We ran DFT (r2SCAN) on ZrNbO4 (No. 115) (+1.5% biaxial strain parallel to (001), zero out-of-plane strain) (remark: doubtful: the average over energy may be far from the value at the Fermi level itself, and can even change the other way) and found that its N(E) within ~0.2 eV of EF is 0.647 states/eV per atom.

We ran DFT (PBE) on Mn2NH (No. 166) (constrained to the Mn2NF lattice) and found that its N(E) within ~0.2 eV of EF is 0.738 states/eV per atom, its average electron speed at the Fermi level is 2.229 10⁵ m/s and its largest atomic spin magnetic moment is 3.172 Bohr magnetons.

When Fe2Co2N (No. 123) (biaxially strained by -3.6% in the (001) plane) is calculated with DFT (PBE), the N(E) within ~0.2 eV of EF is 0.997 states/eV per atom, the near-EF spin polarization is -35.48 %, the largest atomic spin magnetic moment is 2.083 Bohr magnetons and the average in-plane stress (σxx + σyy)/2 (tensile > 0) is -16.57 GPa.

We ran DFT (PBE) on InBPSb (No. 25) and found that its N(E) within ~0.2 eV of EF is 0.471 states/eV per atom.

When NiCo2Sn2 (P3m1) is calculated with WC, the N(E) within ~0.2 eV of EF is 0.928 states/eV per atom.

When A15 Nb3Ga (Pm-3n) is calculated with DFT (PBE), the N(E) within ~0.2 eV of EF is 1.425 states/eV per atom.

We ran PBE+U on SrIrO3 (No. 221) (constrained to the SrCoO3 lattice) and found that its N(E) within ~0.2 eV of EF is 0.563 states/eV per atom.

We ran DFT (PBEsol) on Li3Ge (No. 225) (constrained to the In3Ge lattice) (remark: doubtful) and found that its N(E) within ~0.2 eV of EF is 0.511 states/eV per atom.

We ran LDA (VWN) on CuAl2-type Ta2Ni and found that its N(E) within ~0.2 eV of EF is 1.004 states/eV per atom.

When Mg2Ni (Fm-3m) is calculated with LAK, the N(E) within ~0.2 eV of EF is 0.366 states/eV per atom and the average electron speed at the Fermi level is 8.018 10⁵ m/s.

When β-cobalt aluminide is calculated with DFT (PBE), the N(E) within ~0.2 eV of EF is 0.430 states/eV per atom.

When Ru3Ir2Co (P-3m1) (+0.75% uniaxial strain along [0001]) is calculated with PW91, the N(E) within ~0.2 eV of EF is 1.064 states/eV per atom, the near-EF spin polarization is -9.39 % and the largest atomic spin magnetic moment is 1.353 Bohr magnetons.